DFT results

[AM05] CaSiGeO5 (C2/c, no. 15): energy of mixing ΔE_mix (reference states: CaGe2O5 and CaSi2O5, both in space group C2/c) = -36.84 meV per atom